DFT results

PBEsol (partly with r2SCAN force constants) + T-matrix and Boltzmann transport predicts that a gallium dopant on a beryllium site (Ga$_\text{Be}$) in wurtzite BeO [P6$_3$mc, no. 186] (q = -1, defect density 1×10²⁰ cm⁻³, without phonon-carrier scattering) (remark: the same calculation in r2SCAN missed its lab check on dopants that give free carriers; the defect's scattering is probably a little low) has a mean phonon-defect scattering rate at 3 THz (force-constant perturbation only) of 8.2 ns⁻¹, a mean phonon-defect scattering rate at 4 THz (force-constant perturbation only) of 77 ns⁻¹, a mean phonon-defect scattering rate at 6 THz (force-constant perturbation only) of 160 ns⁻¹, a mean phonon-defect scattering rate at 8 THz (force-constant perturbation only) of 160 ns⁻¹, a mean phonon-defect scattering rate at 12 THz (force-constant perturbation only) of 160 ns⁻¹ and a mean phonon-defect scattering rate at 16 THz (force-constant perturbation only) of 200 ns⁻¹.
DFT (r2SCAN) gives orthorhombic PdSi [Pnma, no. 62] (MnP prototype, b < a < c setting, [010] tensile loading, other stresses relaxed to zero) (remark: not checked against measurements; in r2SCAN an instability sets in before the peak) an engineering tensile strain at peak stress of 20 %.
r2SCAN ΔSCF gives a Ga atom (with a share of the trapped electrons; neighbours O at 1.88, 1.91, 2.03 and 2.16 Å; nearest metal Ga at 2.44 Å; 1.58 Å from the defect) at an O vacancy (charge 0; the missing O was bonded to 1 In and 2 Ga; nearest metals Ga at 1.6 Å, Ga at 1.8 Å, In at 2.5 Å, Ga at 3.0 Å and Zn at 3.2 Å) in a-InGaZnO (In:Ga:Zn = 1:3:2) (remark: not checked against measurements; a learned potential made the glass) a ΔE$_B$(Ga 2p) with respect to the pristine-film Ga average of -0.29 eV.
r2SCAN with semicore states gives a Zn atom (bonded to 4 O at 1.92 to 2.05 Å) (the higher in coupling of 2 such) in amorphous indium zinc oxide with an atomic In:Zn ratio of 1:2 (defect-free, melt-quenched sample 5) (remark: such values missed their lab check; a learned potential made the glass) a ⁶⁷Zn NMR quadrupolar coupling parameter C_Q of 43.8 MHz.